Computed values

We ran DFT (PBE) on Fe4CoNi (space group Amm2) (+1.5% shear strain between [010] and [100]) and found that its total magnetic moment per atom is 2.2 Bohr magnetons per atom.
When rhombohedral CoAl₄ (space group R3̄m) is calculated with LAK, the total magnetic moment per atom is 0.2 Bohr magnetons per atom.
When orthorhombic La₃Ru₄Fe₄B₆ (space group Fmm2) (applied [010]–[100] shear of +3%) is calculated with DFT (PBEsol), the total magnetic moment per atom is 0.2 Bohr magnetons per atom.
When Gd₂Zr₂O₇ pyrochlore is calculated with PBE+U, the total magnetic moment per atom is 1.3 Bohr magnetons per atom.